DFT results

| Formula | Case | Functional | Remark | Zr 3d binding energy shift with respect to the same atom without the defect [eV] |
|---|---|---|---|---|
| (100)-oriented orthorhombic Hf0.5Zr0.5O2 on amorphous SiO2 | Zr atom (bonded to 7 O at 2.05 to 2.45 Å; 2.4 Å from the defect's centre; 4.2 Å into the orthorhombic Hf0.5Zr0.5O2 from the interface) at an O vacancy (charge +2; 3.0 Å into the orthorhombic Hf0.5Zr0.5O2 from the interface) in a stack | HSE06 ΔSCF | atoms' shifts narrowly missed their lab check; one small model of the interface; the alloy is an ordered stand-in | 0.39 |